Simulation summary

| Crystal | Symmetry | Functional | Result |
|---|---|---|---|
| V$_{3}$O$_{5}$F | Pmn2$_{1}$, No. 31 | r2SCAN+U | electric field gradient (EFG) V$_{zz}$ at fluorine nuclei -8.06 ×10²¹ V/m²; F quadrupolar asymmetry parameter η$_{Q}$ 0.63 |
| Rh$_{6}$HfMg$_{5}$ | Cmmm, No. 65 | r2SCAN meta-GGA | electric field gradient (EFG) V$_{zz}$ at hafnium nuclei -0.77 ×10²¹ V/m²; Hf quadrupolar asymmetry parameter η$_{Q}$ 0.53; magnitude of the Hf quadrupole coupling constant 62.6 MHz; maximum hafnium nuclear quadrupole resonance (NQR) frequency 13.0 MHz |
| SnAg$_{2}$Ca$_{2}$ | C2/c, No. 15 | r2SCAN meta-GGA | electric field gradient (EFG) V$_{zz}$ at calcium nuclei 0.67 ×10²¹ V/m²; Ca quadrupolar asymmetry parameter η$_{Q}$ 0.97; magnitude of the Ca quadrupole coupling constant 0.666 MHz; maximum calcium nuclear quadrupole resonance (NQR) frequency 0.128 MHz; electric field gradient (EFG) V$_{zz}$ at silver nuclei 16.2 ×10²¹ V/m²; Ag quadrupolar asymmetry parameter η$_{Q}$ 0.16 |
| Ga$_{2}$PtSr | Cmcm, No. 63 | r2SCAN meta-GGA | electric field gradient (EFG) V$_{zz}$ at strontium nuclei -7.15 ×10²¹ V/m²; Sr quadrupolar asymmetry parameter η$_{Q}$ 0.92; magnitude of the Sr quadrupole coupling constant 52.7 MHz; maximum strontium nuclear quadrupole resonance (NQR) frequency 8.16 MHz; electric field gradient (EFG) V$_{zz}$ at gallium nuclei 7.48 ×10²¹ V/m²; Ga quadrupolar asymmetry parameter η$_{Q}$ 0.02 |